the reaction Al(C2H5)Cl* → Al(C2H5)* + Cl* on Al-terminated Al3Ti(110) | optB88-vdW//rev-vdW-DF2 (remark: this method puts whole depositions too far uphill) | reaction energy at infinite separation of the adsorbed species 0.28 eV
Pd2Al3 in P-3m1, Al-rich by 0.2 at.% | RPBE + transition-state theory with r²SCAN vibrations (remark: the same calculation in r2SCAN missed its lab check on diffusion in compounds; a lower path may exist) | Arrhenius activation energy of the basal-plane mass-transport diffusion coefficient of Al (not the tracer coefficient) at 300 °C 1.10 eV | lg(D⊥c/(cm²/s)) of Al, net-transport non-tracer diffusivity, T = 100 °C -16.7 | lg(D⊥c/(cm²/s)) of Al, net-transport non-tracer diffusivity, T = 300 °C -11.5 | lg(D⊥c/(cm²/s)) of Al, net-transport non-tracer diffusivity, T = 400 °C -10.1
bond scission in RhCl(PF3)2* to give RhCl(PF3)* and PF3* on Rh(111) with a pre-existing NH adlayer of density 3.8 nm⁻², cell cross-section 1.57 nm^2 | harmonic transition-state theory on optB88-vdW//rev-vdW-DF2 (remark: the same calculation in rev-vdW-DF2 missed its lab check on clean surfaces' barriers; may be too fast, as any rise to the separated fragments isn't counted) | log10(reaction probability per collision from the gas) at 300 °C, site blocking by the layer ignored 0.0
La3Sn5 in Cmcm, r²SCAN geometry, b < a < c setting | LAK + Boltzmann transport with a constant mean free path (remark: the same calculation in r2SCAN missed its lab check) | apparent carrier conc. n_Hall at 295 K (from magnitude of avg. RH) 1.05 ×10²² cm⁻³ | Hall mobility per nm of mean free path at 295 K 2.19 cm2/V·s
interstitial H near the interface of SiO2 on Si(001) under 1.5% biaxial tension, 5.5 Å into the amorphous SiO2 from interface 1, bonded to 1 O at charge +1, bonded to 1 Si at charge -1 | DFT-HSE06 (remark: one site in one model; this method missed its lab check) | thermodynamic transition level ε(+1/-1) relative to the Si valence band maximum 0.80 eV | trap level depth Ec − Et for the +1/-1 transition, relative to Ec of silicon 0.08 eV | thermodynamic transition level ε(+1/-1) relative to the valence band maximum of amorphous SiO2 4.67 eV | conduction band minimum of amorphous SiO2 minus the (+1/-1) charge transition level 2.80 eV
Ta in Im-3m, P on Ta's site | RPBE (remark: not checked against measurements) | ΔEf relative to the most stable P site 0.00 eV
methylated a-SiO2 representing SiOCH, with surface densities of 2.8 nm⁻² for Si-CH3 and 1.4 nm⁻² for OH, reaction O-H* + EtI → O-C2H5* + HI (EtI = iodoethane), in-plane cell area 1.45 nm², pressure of the gas 10 Pa | transition-state theory on rev-vdW-DF2//r²SCAN+rVV10 (remark: this method missed its lab check on sticking probabilities; one patch of a glass that a learned potential made; the slab may have a lower form) | log10 of the site-normalized net reaction rate in s⁻¹ at 150 °C, with competing channels neglected -17.2 | log10 of the site-normalized net reaction rate in s⁻¹ at 250 °C, with competing channels neglected -13.8 | log10 of the site-normalized net reaction rate in s⁻¹ at 350 °C, with competing channels neglected -11.5 | log10 of the site-normalized net reaction rate in s⁻¹ at 450 °C, with competing channels neglected -9.8
the coincidence interface of Ru(0001) with bcc Ta(110), matched at 6:5 surface cells, rotated by 19.5°, Ta strained by 0.2% and -1.8% | DFT-PBEsol (remark: the same calculation in r2SCAN missed its lab check; an idealized interface) | work of adhesion (W_adh) 5.36 J/m²
gaseous PdMe2(cod), cod: 1,5-cyclooctadiene | PBE0-D3(BJ) | smallest Pd-C interatomic distance, central atom to ligand 2.043 Å | maximum Pd-C distance between the central atom and its ligands 2.299 Å | IAO charge on the central Pd 0.63 e | QTAIM charge on the central Pd 0.37 e
a-Ga-Zn-O (cation ratio Ga:Zn = 1:1), Zn atom (bonded to 4 O; 3.65 Å from the defect) at an O vacancy holding one H (charge -1; as H on metal; the missing O was bonded to 2 Ga and 2 Zn; nearest metals Ga at 1.5 Å, Ga at 1.6 Å, Zn at 1.9 Å, Zn at 2.4 Å and Zn at 2.9 Å) | HSE06 on r²SCAN geometries (remark: such values missed their lab check; a learned potential made the glass; metals trap two of the electrons, and in HSE06 such forms are almost never as stable as charge +1) | zinc-67 quadrupolar coupling C_Q -22.9 MHz
hydroxylated α-Al2O3(0001), with 15.3 bridging OH per nm², band of the bend of OH bonded to two Al and Hf (the lower in wavenumber of 2 such; 2 modes per cell) at the reacting site before the step O-HfCl3* + H2O → O-HfCl2(OH)* + HCl (earlier: HfCl4 binds at O-H and loses Cl as HCl), 1.4 nm² cell | r²SCAN+rVV10 (remark: such values missed their lab check in r2SCAN+rVV10; less sure, as it couples to atoms that were held) | minimum harmonic wavenumber among the band's modes 844 1/cm | highest harmonic normal-mode frequency within the band 868 1/cm
Al2SiO5 in non-crystalline form, reaction Si-O + H2O → Si-OH + H-O of one molecule with one Si-O bond, at one 1.61 Å bond picked for a low product, with the attacked Si bonded to 4 O, and the leaving O to 1 Si and 1 Al at an angle of 113° to the bond, with the molecule beside it, before it reacts | r²SCAN+rVV10 (remark: a learned potential made the glass; other bonds change too) | net atomic charge on the attacked Si (Bader) 3.23 e | net Bader charge on the departing O -1.61 e | QTAIM charge of the molecule's O atom -1.37 e | Bader effective charge of the H atom that undergoes transfer 0.69 e